With r2SCAN meta-GGA, we obtain for a struck Se lattice atom in tungsten(IV) selenide (2H, 3-fold W-coordinated, 168 atoms at 0 K, r2SCAN+rVV10 cell, knock-on direction ~3° off [11-20], 47° off a bond direction, 0.2 Å miss distance to the Se atom 3.3 Å downstream, E_PKA = 29.7 eV, one trajectory) (remark: not checked against measurements) a stored energy E_stored of the displacement damage after structural relaxation of 6.82 eV.

Calculations on an O atom (bonded to 1 In and 3 Zn at 1.95 to 2.10 Å) in a-InGaZnO (In:Ga:Zn = 2:1:2) (sample 5, generated by quenching, no defect introduced) with HSE06 on r²SCAN geometries (remark: such values missed their lab check; a learned potential made the glass) yield a ¹⁷O quadrupolar coupling constant C_Q of 2.15 MHz.

Calculations on (2,4-dimethylpentadienyl)(ethylcyclopentadienyl)ruthenium adsorbed on bare RuAl(110) (adsorbed as the whole molecule, 1.00 per square nanometre) with r²SCAN+rVV10 (remark: partly dissociated, with a bond stretched by over 18%) yield a surface distortion energy of 0.74 eV, an adsorbate deformation energy of 5.99 eV and an interaction energy between the deformed adsorbate and the deformed surface of -9.66 eV.

Calculations on the carbon interstitial in alpha-aluminum(III) oxide [No. 167] (-2 charge state, 1 × 10²⁰ defects per cm³, excluding scattering by free carriers, isotropic average) with r²SCAN + T-matrix and Boltzmann transport (remark: this method missed its lab check on dopants that give free carriers; the defect's scattering is probably a little low) yield a lattice thermal conductivity (LTC) at T = 200 K of 43.7 W/(m·K), a lattice thermal conductivity (LTC) at T = 400 K of 20.9 W/(m·K) and a lattice thermal conductivity (LTC) at T = 600 K of 14.5 W/(m·K).